Simulation summary

We ran MS1 on In4PAs2Sb (space group P-4m2) and found that its energy of formation is -0.2 eV per atom.